Crystal & Space group & Functional & Strongest infrared line [cm-1] & Strongest infrared line's intensity [km/mol] & Total infrared intensity [km/mol] & Highest polar longitudinal frequency [cm-1] \\
\hline
Mo2NaO12P3 & C2 & r2SCAN+U and HSE06 & 971 & 2322 & 22611 & 1250 \\